Computed values

reidite (zirconium(IV) silicate), neutral Zr on the Si site, 24-atom cell / HSE06@PBE / calculated max. energy gap near E_F: 6.229 eV / calculated energy gap between occupied and unoccupied states: 6.229 eV; vs observed: undoped ZrSiO4 (phase not stated): band gap = 6.5 eV (approximate)
monoclinic Ga3AlO6 (Cm), neutral Li interstitial defect, 30-atom cell / PBEsol / maximum atomic displacement in the host lattice: 0.262 Å
triclinic SnGe3 (P1), neutral Sn vacancy defect (next to 1 Ge and 3 Sn), 24-atom cell, Sn-rich / LAK (remark: doubtful: it includes the strain energy of another functional's geometry) / formation energy: 0.43 eV
orthorhombic Sn3S2Se (Fmmm) / PBEsol / V/N: 24.6 Å³ per atom